First-principles data

When the reaction MoO2Cl2(g) + 3/8 (CH3)2NNH2(g) → Mo(s) + 3/4 CO2(g) + 3/8 N2(g) + 2 HCl(g) + 1/2 H2O(g) is calculated with rev-vdW-DF2 (remark: this method missed its lab check, putting depositions too far uphill), the electronic contribution to the reaction energy is 1.35 eV, the reaction Gibbs energy at 200 °C with all gaseous species at partial pressures of 1 bar is -0.25 eV, the reaction Gibbs energy at 300 °C with all gaseous species at partial pressures of 1 bar is -0.54 eV and the reaction Gibbs energy at 400 °C with all gaseous species at partial pressures of 1 bar is -0.83 eV.
We ran GGA-PBEsol on the Σ29 (520)[001] symmetric tilt grain boundary in rock-salt TiN (remark: not checked against measurements) and found that its work of separation (W_sep) is 2.24 J m⁻².
When gaseous OsH3⁻ (triplet, anion of: osmium trihydride) is calculated with PBE0-D3(BJ)//ωB97X-D3(BJ) (remark: a ground state's spin is unsure), the singlet–triplet electronic energy gap (E_S − E_T) is 0.02 eV and the relative electronic energy of the quintet state (triplet = 0) is 0.33 eV.
When wurtzite AlN doped with Si (18.8% of cation sites), charge-compensated by cation vacancies (6.25% of cation sites) (fully relaxed, single Al36Si9N48 SQS) is calculated with HSE (remark: the same calculation in r2SCAN+rVV10 missed its lab check), the squared thickness-mode coupling factor k_t² is 7.2 %.
When an H atom (neighbours In at 1.83 Å (which has 5 O), In at 2.15 Å (5 O); nearest O at 2.47 and 2.55 Å) at an O vacancy holding one H (charge -1; as H on metal; the missing O was bonded to 3 In and 1 Zn; nearest metals Zn at 1.7 Å, In at 2.0 Å, In at 2.3 Å, In at 2.3 Å and Zn at 3.0 Å) in glassy InGaZnO4 is calculated with HSE06 on r2SCAN geometries (remark: such values missed their lab check, which had only other elements; a learned potential made the glass; it may ionize in a larger cell; metals trap two of the electrons, and in HSE06 such forms are almost never as stable as charge +1), the NQCC C_Q for ²H is 0.056 MHz and the asymmetry parameter of the nuclear quadrupole interaction is 0.23.
We ran rev-vdW-DF2 on the surface reaction cyclo[CH2CH2CHCHCH](ads) → CpH(ads) + H(ads) on Al3Ti(110) with Al termination (remark: this method missed its lab check) and found that its E_TS − E_IS, with the adsorbed reactant as initial state is 0.98 eV.
When the aqueous cleavage of the Ge-N bond of Ge(OH)3-NH2 (a cluster model of the oxidised surface of a nitride of Ge) by acid hydrolysis with H3O⁺ (3 further explicit waters, etchant at 1 mol/L, associative path) is calculated with ωB97M-V/C-PCM//B3LYP-D4 (remark: this method missed its lab check), the effective activation Gibbs energy at 25 °C (maximum rise above the lowest preceding minimum, reactants included) is 48.1 kJ/mol and the log10 k (Eyring, per bond, k in s⁻¹, 25 °C, 1 M etchant) is 4.4.
When loss of one H atom from adsorbed CH3C(CH3)N to the surface, forming CH3C(CH2)N* and H*, on Si-terminated NiSi2(111) is calculated with RPBE//rev-vdW-DF2, the E_TS − E_IS, with the adsorbed reactant as initial state is 1.41 eV.
When the reaction cyclo[C(CH(CH2)2)CHCC(CH3)(O)CHCH]* + O* → cyclo[C(CH(CH2)2)CCHC(CH3)(O)CCH]* + OH* on Ru(10-15) is calculated with rev-vdW-DF2 (remark: not checked against measurements), the ΔE_r (each adsorbed species calculated separately) is 0.44 eV.
We ran CCSD(T) with measured sublimation enthalpies and rev-vdW-DF2's formation energy of the solid on the reaction NbI5(g) + 13/4 SiH3N(CH3)2(g) → NbSi2(s) + 5/4 SiI4(g) + 13/4 CH3NCH2(g) + 13/2 H2(g) and found that its ΔH_r at 298 K is 1.51 eV.
When Sn2Ga3Ni5 in Cmcm, orthorhombic (cell edges ordered a < c < b) is calculated with r²SCAN, the unit-cell parameter a is 4.077 Å, the cell length b is 12.180 Å and the c is 11.355 Å.
When trisilylamine adsorbed on β-Si3N4(0001) with 6.0 NH2 and 6.0 NH per nm² (coverage 0.67 per nm², intact) is calculated with RPBE-D3//r2SCAN+rVV10 (remark: not checked against measurements), the adsorbate binding energy E_b (more negative = stronger binding) is -0.50 eV.
We ran ωB97X-D3(BJ) on gaseous AlCl2(OiPr)⁻ (doublet, anion of: dichloro(isopropoxo)aluminium) and found that its ZPVE is 2.752 eV.
We ran harmonic transition-state theory on RPBE//rev-vdW-DF2 on CH3CH2CH2CH3* → CH3CH2CH2CH2* + H* on Ir(111) (remark: the reactant is unbound in this method, so this means little) and found that its log10 of the forward rate constant in s⁻¹ at 200 °C is 4.6, its log10 of the forward rate constant in s⁻¹ at 300 °C is 5.9 and its log10 of the forward rate constant in s⁻¹ at 400 °C is 6.9.
We ran transition-state theory on r2SCAN+rVV10 (no better than guessing on published processes) on the initial uptake of MoCl5 after the inhibitor bis(dimethylamino)dimethylsilane (100 Pa; a full layer wherever it stays) on bare Ru(0001) versus amorphous SiO2 with 4.1 OH per nm² (precursor at 10 Pa) (remark: this method missed its lab check on sticking probabilities; first steps on ideal surfaces, not a film's selectivity; one patch of a glass that a learned potential made; the slab has a lower form; this approach missed its lab check on selectivity; uptake on Ru(0001) is rough) and found that its log10 of the ratio of the uptake rate on Ru(0001) to that on SiO2 at 250 °C is 6.8.
When an O atom (bonded to 1 In and 2 Zn; to 2 In and 2 Zn without the defect; 3.71 Å from the defect) at interstitial H (charge +1; as a hydroxyl; nearest metals Zn at 2.3 Å, Zn at 2.6 Å, In at 2.6 Å, In at 2.6 Å and Ga at 2.8 Å) in amorphous 5:1:3 indium-gallium-zinc oxide is calculated with LAK on r2SCAN geometries (remark: such values missed their lab check; a learned potential made the glass), the NQCC C_Q for ¹⁷O is -3.60 MHz.